First-principles data

Rh substituting for Ga (site 2 of 2) in monoclinic Ga$_{4}$CaO$_{7}$ (space group C2/c) (1 in 8) was studied in GW (G0W0 from r2SCAN) (remark: doubtful), where its computed max. energy gap near E$_{F}$ equals 2.626 eV.
Cd substituting for In in trigonal AlInSc$_{4}$N$_{6}$ (space group P3m1) (1 in 4) was studied in PBEsol, where its computed max. energy gap near E$_{F}$ equals 0.592 eV and its computed E$_{gap}$ (HOMO-LUMO) equals 0.000 eV.
Zn substituting for Cu in hexagonal CuF$_{3}$ (copper(III) fluoride) (space group P6$_{3}$22) (1 in 6) was studied in HSE06, where its computed max. energy gap near E$_{F}$ equals 2.312 eV, its computed E$_{gap}$ (HOMO-LUMO) equals 0.000 eV, its total spin moment per cell equals 1 μ_B and its maximum local spin moment equals 1.287 μ_B.
A neutral As-on-Sc antisite in orthorhombic ScCaAsO (space group Pmma) (32-atom cell) was studied in HSE06, where its computed max. energy gap near E$_{F}$ equals 1.059 eV and its computed E$_{gap}$ (HOMO-LUMO) equals 1.059 eV.